DFT results

formula & symmetry & case & method & remark & result & observed \\
\hline
InAlTe3 & R3m, no. 160 & two-dimensional crystal, thickness 1 layer & r²SCAN+D3(BJ) & doubtful & work function 5.40 eV & - \\
RbBaHgBi & F-43m & (110) surface, 8.9 Å film & DFT-HSE06 & - & mean distance to the nearest neighbour 3.575 Å; distance between the film's outermost nuclei 7.079 Å; shortest distance between two atoms 3.486 Å & - \\
Rb2CoF4 & I4/mmm, no. 139 & - & DFT-r2SCAN & - & net moment 0.43 μB per atom & - \\
TaSiTe & P4/nmm & sheet, 2 layers & DFT (LDA) & - & work function 4.48 eV & - \\
In3Bi3TeSe5 & Cm & - & DFT-PBEsol & - & mean distance from Te to its 6 nearest neighbours 3.165 Å; mean distance from Se to its 6 nearest neighbours 3.078 Å & - \\
Cr5B6 & Cmmm & Ni substituting for Cr (site 2 of 3), 1 in 20 & rev-vdW-DF2 & doubtful: it includes the strain energy of another functional's geometry & substitution energy 0.89 eV & - \\
Ni3PtSi4Ge4 & I4/mmm, no. 139 & - & r²SCAN+rVV10 & - & density of states within about 0.4 eV of the Fermi level 0.301 states/eV per atom & - \\
Rh2B(0 0 1) & Pnnm, no. 58 & 4.7 Å thick & DFT-HSE06 & - & computed band gap 0.00 eV & - \\
Ca3Mg2In2(0 0 1) & Immm, no. 71 & 10.5 Å thick & BLYP & - & density of states within about 0.2 eV of the Fermi level 0.667 states/eV per atom & - \\
B1 AgCl(0 0 1) & - & 13.6 Å thick & DFT-PBEsol & - & computed smallest direct gap 2.285 eV & bulk AgCl (Fm-3m): smallest direct gap = 5.15 eV (single crystal, direct transition at zone centre) \\
Sr4MgIn3 & R-3m & - & DFT-PBEsol & - & elastic constant C33 70.26 GPa; elastic constant C44 16.00 GPa; Poisson's ratio (Hill average) 0.236; longitudinal speed of sound in a polycrystal 3.424 km/s; transverse speed of sound in a polycrystal 2.014 km/s; elastic Debye temperature 208.1 K & - \\
K3AgAu2As2 & C2/m, no. 12 & - & PBEsol+D3 & - & mean electron mass 0.16 electron masses & - \\